MgZnO2 (Pmc21) with Nb on 6.25% of the Zn sites (1.3×10²¹ cm⁻³), ordered alloy, periodic array of neutral dopants, at the undoped r2SCAN lattice, no spin-orbit coupling by TASK on r²SCAN geometries (remark: not checked against measurements) -> mean energy of the majority-spin Nb d level in the conduction band (above the valence band edge) 5.55 eV, bottom of the majority-spin Nb d level in the conduction band (above the valence band edge) 5.31 eV, top of the majority-spin Nb d level in the conduction band (above the valence band edge) 6.16 eV, filling of the majority-spin Nb d level in the conduction band 0.0 %, share on Nb of the majority-spin Nb d level in the conduction band 59 %